DFT results

According to DFT (PBEsol), CsKLiSb (#160) (remark: doubtful: two programs disagree under PBEsol) has a mean atomic volume of 40.5 Å3/atom.